{"formula": "Sr2IrGe", "sg": "R3m", "case": "constrained to the Sr2NiGe lattice", "xc": "r²SCAN", "remark": "doubtful", "Drude plasma energy (along c) [eV]": 2.255, "resistivity times mean free path, ρλ (along c) [10⁻¹⁶ Ω m²]": 43.64}
{"formula": "Ge5Si3", "sg": "Cm", "case": "ε_biax = +2% in the (010) plane", "xc": "PET-OMat-S (machine-learned potential)", "lowest optical phonon at the zone centre (negative if imaginary) [cm⁻¹]": 73.38}